Calculated properties

Compound, Symmetry, experiment, Method, Enthalpy of formation [eV atom⁻¹]
SiC, P-3m1, "SiC (phase not stated): formation enthalpy = -65.3 kJ/mol (298 K, marked uncertain)", r2SCAN+rVV10, -0.26
In2Ti8N9, R-3m, -, r²SCAN, -1.64
Ti2TaMnCo4, P4/mmm, -, r²SCAN, -0.33
InReN2, I-42d, -, r²SCAN, 0.19
Ba8Ti4O15(O2), P1, -, r²SCAN, -3.16
Ba2ZnO2Te, P4/mmm, -, HSEsol, -2.07
NaLaMgTeO6, P2_1, -, r²SCAN, -2.42
LaAlN2, P2_12_12_1, -, r²SCAN, -1.44
Ca3Ga2As2S2, R-3m, -, r²SCAN, -1.52
MoO3, I41/a, "MoO3 (orthorhombic, Pnma): formation enthalpy = -745 kJ/mol (298 K)", r²SCAN, -2.00
FeWN2, P-6m2, -, r²SCAN, -0.43
ZnBeS2, Pna2_1, -, r2SCAN+rVV10, -1.09
ErTmAu2, Fm-3m, -, r²SCAN, -0.97
MgB16N16, R3m, -, r²SCAN, -1.20
Sr3GeO, P6_3/mmc, -, HSE, -1.41
YCuSe2, Pnma, -, r²SCAN, -1.42